Q: What does HSE06-D3(BJ)//r²SCAN+rVV10 give for the reaction GaI2* + F* + SiI4(g) → GaI3* + SiFI3(g) at a top Ga atom (originally bonded to 3 F and 2 O) on fluorinated β-Ga2O3(010), with 11.6 F per nm² (1.37 nm² cell) (remark: not checked against measurements; a state may be metastable; the surface is metastable, as it has a lower form)?
A: The reaction energy of ligand uptake is -0.78 eV.

Q: What does r²SCAN+rVV10 give for the reaction Hf(HCOO)3* + F* + HCOOH(g) → Hf(HCOO)4* + HF(g) at a top Hf atom (originally bonded to 6 F) on HfF4 (100) (simulation cell with a 1.52 nm² cross-section parallel to the surface) (remark: not checked against measurements; a state may be metastable)?
A: The reaction energy of ligand uptake is 0.64 eV.

Task: estimate the rev-vdW-DF2//r²SCAN+rVV10 result for the reaction GaCl* + F* + HCl(g) → GaCl2* + HF(g) at a top Ga atom (originally bonded to 3 N and 3 F) on GaN(0001), with three F for every four top Ga atoms (simulation cell with a 1.40 nm² cross-section parallel to the surface) (remark: not checked against measurements; the polar slab has an unscreened field).
Answer: reaction energy of ligand uptake -0.38 eV

Q: What does r²SCAN+rVV10 give for the reaction La* + NMe3(g) → La(NMe3)* at a top La atom (originally bonded to 9 F) on LaF3 (0001) (simulation cell with a 1.33 nm² cross-section parallel to the surface) (remark: not checked against measurements)?
A: The reaction energy of ligand uptake is -0.99 eV.

Task: estimate the HSE06-D3(BJ)//r²SCAN+rVV10 result for the reaction Ti(OCH3)* + CH3OH(g) → Ti(OCH3)2* + H* (on O) at a top Ti atom (originally bonded to 5 O) on bare anatase TiO2(101) surface (simulation cell with a 1.55 nm² cross-section parallel to the surface) (remark: not checked against measurements).
Answer: reaction energy of ligand uptake -1.21 eV

Task: estimate the HSE06-D3(BJ)//r²SCAN+rVV10 result for the reaction Y(hfac)2* + F* + Hhfac(g) → Y(hfac)3* + HF(g) at a top Y atom (originally bonded to 8 F) on YF3(010) (1.66 nm² cell) (remark: not checked against measurements; a state may be metastable; crowded by its periodic images).
Answer: reaction energy of ligand uptake 1.48 eV

Q: What does ωB97M-V//r²SCAN+rVV10 give for the reaction InCl* + F* + SiCl4(g) → InCl2* + SiFCl3(g) at a top In atom (originally bonded to 3 O and 3 F) on fluorinated bixbyite In2O3(111), with 3.4 F per nm² (1.78 nm² cell) (remark: not checked against measurements; a state may be metastable)?
A: The reaction energy of ligand uptake is -0.88 eV.

Q: What does ωB97M-V//r²SCAN+rVV10 give for the reaction Sc(CH3)2* + F* + CH4(g) → Sc(CH3)3* + HF(g) at a top Sc atom (originally bonded to 5 F) on ScF3(100) surface at its five-coordinated site (simulation cell with a 1.62 nm² cross-section parallel to the surface) (remark: not checked against measurements)?
A: The reaction energy of ligand uptake is 2.67 eV.